Simulation summary

HSE12 run on KCrS2 (potassium chromium sulfide) (P-3m1) finished: magnetic moment per atom = 0.75 Bohr magnetons per atom
GGA-PBEsol run on Mn3Fe6CoNi5 intermetallic (Cm) (remark: doubtful) finished: magnetic moment per atom = 0.64 Bohr magnetons per atom
r²SCAN+D3(BJ) run on HfVSe3Te (Cm), two-dimensional (2D) nanosheet, 2 ML finished: magnetic moment per atom = 0.22 Bohr magnetons per atom
GGA-PBEsol run on Cs2CuMnCl6 (I4/mmm), (100) surface, 10.8 Å film finished: magnetic moment per atom = 0.40 Bohr magnetons per atom
r²SCAN run on Ce2Pd4CuGa3 intermetallic (P-4m2) (remark: doubtful: the cells may be in different spin or electronic states, so their differences needn't come from the stated change) finished: magnetic moment per atom = 0.21 Bohr magnetons per atom
HSE run on Fe2Ir3RhPt3 (Cm) (remark: not the ground state) finished: magnetic moment per atom = 1.04 Bohr magnetons per atom
GGA-PBEsol run on SrRuPb2O6 (strontium ruthenium lead oxide) (P21/c) finished: magnetic moment per atom = 0.17 Bohr magnetons per atom
HISS run on RuCoCuAl intermetallic (F-43m), (110)-oriented surface, slab thickness = 4.1 Å finished: magnetic moment per atom = 0.87 Bohr magnetons per atom
GGA-PBEsol run on RuCo4InGa2 (I4/mmm) finished: magnetic moment per atom = 0.12 Bohr magnetons per atom
HSE06+D3(BJ) run on NbVS4 (niobium vanadium sulfide) (C2/m) finished: magnetic moment per atom = 0.33 Bohr magnetons per atom
LDA run on FePtCo2Mn8 intermetallic (Pm) (remark: doubtful: the run may have ended in a false, metastable or unconverged electronic or spin state) finished: magnetic moment per atom = 0.00 Bohr magnetons per atom
GGA-PBEsol run on MnIr3Al2 intermetallic (P-3m1) finished: magnetic moment per atom = 0.67 Bohr magnetons per atom
r²SCAN run on FeCoNi2 (P-3m1), (11-20) surface, 6.2 Å film finished: magnetic moment per atom = 1.62 Bohr magnetons per atom
GGA-PBEsol run on LaNiO3 (lanthanum nickel oxide) (C2/c) (remark: doubtful) finished: magnetic moment per atom = 0.00 Bohr magnetons per atom
HSE run on Mn2Ag2AlS6 (C2/m), (010) surface, 10.1 Å film finished: magnetic moment per atom = 0.64 Bohr magnetons per atom
r²SCAN+SOC run on MoO2 (molybdenum oxide) (Fm-3m) finished: magnetic moment per atom = 0.67 Bohr magnetons per atom
HSE run on MnNi3Ga intermetallic, thin (110)-oriented layer, around 8 Å in thickness, indices relative to the ordered structure's axes finished: magnetic moment per atom = 1.16 Bohr magnetons per atom
HISS run on Pd5Ni intermetallic (P4/mmm), (101)-oriented surface, slab thickness = 10.6 Å finished: magnetic moment per atom = 0.52 Bohr magnetons per atom
GGA-PBEsol run on ErNiAl intermetallic (P-62m) finished: magnetic moment per atom = 0.85 Bohr magnetons per atom; vs experiment: saturation moment per atom 2.47 μB (Fe2P type, extrapolated from fields up to 20 kOe)
AM05 run on V4MoPt5 intermetallic (P4/mmm), (101)-oriented surface, slab thickness = 10.6 Å finished: magnetic moment per atom = 0.14 Bohr magnetons per atom
r²SCAN+D3(BJ) run on OsHCl6 (C2/m) finished: magnetic moment per atom = 0.38 Bohr magnetons per atom
HSE12s run on CoNiZnGe (F-43m), (110) surface, 6.0 Å film (remark: doubtful) finished: magnetic moment per atom = 0.41 Bohr magnetons per atom
LDA run on CrClBr2 (C2/m), sheet, 2 layers finished: magnetic moment per atom = 0.75 Bohr magnetons per atom
GGA-PBEsol run on LaY2Fe8Ni intermetallic (R3m) finished: magnetic moment per atom = 1.27 Bohr magnetons per atom